DFT results

| Formula | Symmetry | Theory | Remark | Result |
|---|---|---|---|---|
| InLaO₃(022̄1) surface | R3̄, no. 148 | r²SCAN | - | surface formation energy 0.76 J/m2 |
| Ag₆Al₂Ti | I4/mmm, no. 139 | r²SCAN | - | cell volume per atom 16.7 A^3/atom |
| NbP | P6₃/mmc, no. 194 | r²SCAN | - | magnetic moment 0.00 Bohr magnetons per atom |
| La₃PbS₈Sb₄Se₄ | P1, no. 1 | r²SCAN+rVV10 | - | ρ 5.61 g cm⁻³; E_hull (compound itself excluded from the hull) 60 meV per atom; cohesive energy E_c 4.24 eV per atom; DOS at E_F 0.13 per eV per atom |
| Al₂Rh₃Ti | Immm, no. 71 | r²SCAN | - | ΔE_f -1.09 eV per atom |
| GeMgO₆Y₂ | P2₁/c, no. 14 | r²SCAN | - | bulk modulus B_0 181 GPa |
| Fe₇O₂₄Sr₈W | Pm3̄m, no. 221 | r²SCAN+U | - | ΔE_f -2.37 eV per atom |
| As₄KNa₃Pt₄S₈ | P1, no. 1 | r²SCAN+rVV10 | - | magnetic moment 0.00 Bohr magnetons per atom |
| CsHf₂₄Sb₂₀Te₈ | P6̄m2, no. 187 | r²SCAN+rVV10 | - | magnetic moment 0.00 Bohr magnetons per atom |
| AgHoO₂ | R3̄m, no. 166 | an optimally tuned hybrid | 4f levels left out | calculated band gap 4.27 eV |
| HfO₇Ta₂ | Ima2, no. 46 | r²SCAN | - | bulk modulus B_0 165 GPa |
| beta-FeMoO₄(001) surface | - | r²SCAN+U+rVV10 | - | surface formation energy 0.57 J/m2 |